{"compound": "monoclinic hafnium oxide", "system": "Al replacing Hf adjacent to Sc replacing Hf, charge -1, spin 1/2, about C1 symmetry, nucleus: Sc with 7 O at 2.04 to 2.76 Å, part of the defect, 2.76 Å from the atom with the most spin", "method": "PBEsol on HSE06 geometries", "remark": "this charge is never the stable one", "N↑ − N↓ in the atom's Voronoi cell [electrons]": 0.008}
{"compound": "3C-silicon carbide", "space_group": "F-43m", "system": "P replacing Si adjacent to a vacant Si site, 3C polytype, charge -1, spin 1, about Cs symmetry, nucleus: Si with 4 C at 1.82 to 1.91 Å, 1.82 Å from the atom with the most spin, mean of 2 alike", "method": "PBEsol on HSE06 geometries", "N↑ − N↓ in the atom's Voronoi cell [electrons]": 0.008}